Calculated properties

the surface reaction RhF6_ads → RhF5_ads + F_ads on Rh(111) with 9.9 × 10¹⁴ cm⁻² of preadsorbed Si (surface cell area 1.01 nm²) was studied in optB88-vdW//rev-vdW-DF2 (remark: the same calculation in rev-vdW-DF2 missed its lab check on clean surfaces' barriers; further bonds break past the saddle), where its apparent activation barrier, referenced to the gas-phase reactant equals -7.52 eV and its coverage-induced shift of the transition-state energy from its clean-surface value, both relative to the gas phase equals -3.51 eV.
NH3* dissociation to NH2* and H* on the Ir(211) surface at a Cp precoverage of 1.6 nm⁻² (surface cell area 1.82 nm²) was studied in optB88-vdW//rev-vdW-DF2 (remark: the same calculation in rev-vdW-DF2 missed its lab check on clean surfaces' barriers; any barrier to entering the layer is left out), where its apparent activation barrier, referenced to the gas-phase reactant equals -0.18 eV.
Within RPBE//rev-vdW-DF2, *HCHO → *HCO + *H on (CH3)3CN*-precovered Mo(110), 2.9 (CH3)3CN* nm⁻² (surface cell area 1.75 nm²) (remark: any barrier to entering the layer is left out) is found to have an apparent activation barrier, referenced to the gas-phase reactant of -0.70 eV.
the reaction SiH3CH3* → CH3* + SiH3* on Si-terminated PtSi(011) (axes b < a < c) precovered with 6.3 Cl per nm² (surface cell area 1.58 nm²) was studied in optB88-vdW//rev-vdW-DF2 (remark: the same calculation in rev-vdW-DF2 missed its lab check on clean surfaces' barriers; only an estimate, as no saddle converged), where its apparent activation barrier, referenced to the gas-phase reactant equals 1.89 eV.
the elementary step CH3CH2I* ⟶ C2H5* + I* on a Ru(0001) surface precovered with 2,3-dimethylbutadiene at 1.3 nm⁻² (1.59 nm² cell, dmbd: 2,3-dimethylbutadiene) was studied in r2SCAN+rVV10//rev-vdW-DF2 (remark: the same calculation in rev-vdW-DF2 missed its lab check on clean surfaces' barriers; any barrier to entering the layer is left out; further bonds break past the saddle), where its apparent activation barrier, referenced to the gas-phase reactant equals -1.27 eV.
the reaction Al(N(CH3)2)3* → Al(N(CH3)2)2* + N(CH3)2* on Al-terminated θ-CuAl2(001) precovered with 2.2 dmap per nm² (1.83 nm² cell, dmap: 1-dimethylamino-2-propoxide) was studied in RPBE//rev-vdW-DF2 (remark: the surface itself rearranges; the layer rearranges into a higher form than its reference, and a lower one may exist; any barrier to entering the layer is left out), where its apparent activation barrier, referenced to the gas-phase reactant equals 2.46 eV.
the dissociation of adsorbed SiHCl3 into adsorbed SiCl3 and H on the F-covered, Si-terminated NbSi2(10-12) surface (16.3 F nm⁻²) (surface cell area 1.53 nm²) was studied in r2SCAN+rVV10//rev-vdW-DF2 (remark: the same calculation in rev-vdW-DF2 missed its lab check on clean surfaces' barriers; the layer has a lower arrangement that the search missed; the barrier may be too high, as the path starts above the reactants' lowest state; the surface itself rearranges; the layer rearranges into a higher form than its reference, and a lower one may exist; may include a further rebuilding of the surface), where its apparent activation barrier, referenced to the gas-phase reactant equals 3.14 eV.
Within optB88-vdW//rev-vdW-DF2, the reaction Ni(EtCp)2* → Ni(cyclo[C(CHCH3)CHCHCHCH])(EtCp)* + H* on Ni/Si-terminated NiSi(111) precovered with 2.6 H per nm² (surface cell area 1.54 nm²) (remark: the same calculation in rev-vdW-DF2 missed its lab check on clean surfaces' barriers; any barrier to entering the layer is left out) is found to have an apparent activation barrier, referenced to the gas-phase reactant of -0.93 eV.
Within RPBE//rev-vdW-DF2, the surface reaction MoOCl4(ad) → MoCl4(ad) + O(ad) on the Si termination of tetragonal MoSi2(112) in the presence of preadsorbed Si (16.9 atoms per nm²) (surface cell area 1.24 nm²) (remark: the layer has a lower arrangement that the search missed; the surface itself rearranges; counts from the reactant's rearranged layer; only an estimate, as no saddle converged) is found to have an apparent activation barrier, referenced to the gas-phase reactant of -0.90 eV.
Within RPBE//rev-vdW-DF2, the decomposition of SiH3CH3* into SiH2CH3* and H* over Si-terminated C54 TiSi2(111) with C6H6 preadsorbed at 1.7 × 10¹⁴ cm⁻² (surface cell area 1.82 nm²) (remark: any barrier to entering the layer is left out) is found to have an apparent activation barrier, referenced to the gas-phase reactant of 0.40 eV.
the surface reaction WOF4(ad) → WOF3(ad) + F(ad) on the Si termination of tetragonal WSi2(112) in the presence of preadsorbed Si (14.5 atoms per nm²) (surface cell area 1.24 nm²) was studied in rev-vdW-DF2 (remark: this method missed its lab check on clean surfaces' barriers; the search may have missed a lower arrangement of the layer), where its apparent activation barrier, referenced to the gas-phase reactant equals -0.33 eV.
the reaction Co(tmeda)Cl2* → Co(CH3N(CH2)CH2CH2N(CH3)CH3)Cl2* + H* on Si-terminated CoSi2(111) precovered with 6.1 I per nm² (1.49 nm² cell, tmeda: tetramethylethylenediamine) was studied in r2SCAN+rVV10//rev-vdW-DF2 (remark: the same calculation in rev-vdW-DF2 missed its lab check on clean surfaces' barriers; the layer rearranges into a higher form than its reference, and a lower one may exist; the search may have missed a lower arrangement of the layer; the barrier may be too low, as DFT didn't follow the whole path), where its apparent activation barrier, referenced to the gas-phase reactant equals 0.54 eV.
the reaction SiH2Cl2* → SiHCl2* + H* on Si-terminated Mo3Si(110) precovered with 8.9 Cl per nm² (1.35 nm² cell) was studied in rev-vdW-DF2 (remark: this method missed its lab check on clean surfaces' barriers; the barrier may be too low, as DFT didn't follow the whole path), where its apparent activation barrier, referenced to the gas-phase reactant equals 1.63 eV.
Within rev-vdW-DF2, the reaction SiH3N(CH3)2* → N(CH3)2* + SiH3* on Si-terminated IrSi(011) (axes b < a < c) precovered with 7.6 Cl per nm² (surface cell area 1.57 nm²) (remark: this method missed its lab check on clean surfaces' barriers; the layer rearranges into a higher form than its reference, and a lower one may exist) is found to have an apparent activation barrier, referenced to the gas-phase reactant of 1.47 eV.
Within RPBE//rev-vdW-DF2, the reaction TiCpCl3* → TiCpCl2* + Cl* on Al-terminated Al3Ti(110) precovered with 17.1 H per nm² (surface cell area 1.4 nm²) (remark: the layer rearranges into a higher form than its reference, and a lower one may exist; the search may have missed a lower arrangement of the layer; any barrier to entering the layer is left out) is found to have an apparent activation barrier, referenced to the gas-phase reactant of 0.36 eV.
the reaction Ru(tmm)(CO)3* → Ru(tmm)(CO)2* + CO* on Al-terminated RuAl(100) precovered with 3.1 CH3CH(CH2)CH3 per nm² (1.61 nm² cell, tmm: trimethylenemethane) was studied in rev-vdW-DF2 (remark: this method missed its lab check on clean surfaces' barriers; any barrier to entering the layer is left out), where its apparent activation barrier, referenced to the gas-phase reactant equals -0.59 eV.
Within rev-vdW-DF2, the reaction Al(CH3CH(CH2)CH3)3* → Al(CH3CH(CH2)CH3)2* + CH3CH(CH2)CH3* on Al/Ni-terminated NiAl(110) precovered with 1.8 CH3CH(CH2)CH3 per nm² (surface cell area 1.64 nm²) (remark: this method missed its lab check on clean surfaces' barriers) is found to have an apparent activation barrier, referenced to the gas-phase reactant of -1.25 eV.
Within r2SCAN+rVV10//rev-vdW-DF2, the reaction CoCp(CO)2* → Co(cyclo[CCHCHCHCH])(CO)2* + H* on Co/Si-terminated CoSi(100) precovered with 1.9 (Cp) per nm² (1.56 nm² cell) (remark: the same calculation in rev-vdW-DF2 missed its lab check on clean surfaces' barriers; the slab's lower magnetic state isn't used) is found to have an apparent activation barrier, referenced to the gas-phase reactant of -1.99 eV and a coverage-induced shift of the transition-state energy from its clean-surface value, both relative to the gas phase of 0.43 eV.